HgCdTe2 [R3m], (11-20) surface
functional: r2SCAN+rVV10
valence band maximum below the vacuum level: 5.26 eV

TiIn2O5(101) surface [Pnma]
functional: r2SCAN
valence band maximum below the vacuum level: 6.64 eV

Zn2HgMgO4(102) surface [I-42m]
functional: r2SCAN
valence band maximum below the vacuum level: 5.90 eV

DySF(001) surface [P4/nmm]
functional: r2SCAN+rVV10
remark: 4f levels left out
valence band maximum below the vacuum level: 6.93 eV

alpha-MnMoO4-type VCrO4(110) surface
functional: r2SCAN+U
valence band maximum below the vacuum level: 6.36 eV

Cd3SiO5(101) surface [P4/nmm]
functional: r2SCAN
valence band maximum below the vacuum level: 6.00 eV

Ni9ZnO10(2-21) surface [P-1]
functional: r2SCAN+U
valence band maximum below the vacuum level: 5.15 eV

CdDyCsTe3(010) surface [Cmcm]
functional: r2SCAN
remark: 4f levels left out
valence band maximum below the vacuum level: 2.86 eV

Sr2As2O7(110) surface [C2/m]
functional: r2SCAN
valence band maximum below the vacuum level: 6.34 eV

Ni2AlO5B(201) surface [Pbam]
functional: r2SCAN+U
valence band maximum below the vacuum level: 5.54 eV

thortveitite-type Sc2Si2O7(110) surface
functional: r2SCAN
valence band maximum below the vacuum level: 7.48 eV

SnCa7N6(001) surface [Ibam]
functional: r2SCAN
valence band maximum below the vacuum level: 2.94 eV

SnAg2TeS2(100) surface [Cmc21]
functional: r2SCAN+rVV10
valence band maximum below the vacuum level: 5.51 eV

SnHfO4(100) surface [Pmma]
functional: r2SCAN
valence band maximum below the vacuum level: 7.58 eV

Ti4Li2O9(10-14) surface [P-3c1]
functional: r2SCAN
valence band maximum below the vacuum level: 7.50 eV

Cd3Te2S(11-20) surface [P3m1]
functional: r2SCAN+rVV10
valence band maximum below the vacuum level: 5.65 eV

HgAg2SiSe2S2(110) surface [Pmn21]
functional: r2SCAN+rVV10
valence band maximum below the vacuum level: 5.52 eV

Bi2Te4O11(101) surface [C2/c]
functional: r2SCAN
valence band maximum below the vacuum level: 6.02 eV

BeSr2Si2O7(201) surface [P-421m]
functional: r2SCAN
valence band maximum below the vacuum level: 5.66 eV

Al2TeSe2(010) surface [Cc]
functional: r2SCAN+rVV10
valence band maximum below the vacuum level: 5.80 eV

ScZnRbTe3(010) surface [Cmcm]
functional: r2SCAN+rVV10
valence band maximum below the vacuum level: 2.79 eV

CuAl2AsSe2 [I-4m2], (001) surface
functional: r2SCAN
valence band maximum below the vacuum level: 4.94 eV

Sc2SrS4(100) surface [Pnma]
functional: r2SCAN
valence band maximum below the vacuum level: 5.02 eV

Ba4BiInO8 [C2/m], (100) surface
functional: r2SCAN
valence band maximum below the vacuum level: 3.70 eV

CdMg3Se4(010) surface [Pmn21]
functional: r2SCAN+rVV10
valence band maximum below the vacuum level: 6.45 eV

GaCuGeTe4(100) surface [I-4]
functional: r2SCAN
valence band maximum below the vacuum level: 4.71 eV

Sb2SiTe4(0001) surface [R-3m]
functional: r2SCAN+rVV10
valence band maximum below the vacuum level: 4.82 eV

Na2HgF6 [Pnnm], (110) surface
functional: r2SCAN
valence band maximum below the vacuum level: 8.80 eV

WTl6O12(0001) surface [R-3]
functional: r2SCAN+rVV10
valence band maximum below the vacuum level: 7.06 eV

PbSnO3 [R-3], (0001) surface
functional: r2SCAN+rVV10
valence band maximum below the vacuum level: 5.70 eV

MgAg2GeS4(010) surface [Pc]
functional: r2SCAN
valence band maximum below the vacuum level: 6.02 eV

α-ZnP2O6(110) surface
functional: r2SCAN
valence band maximum below the vacuum level: 8.19 eV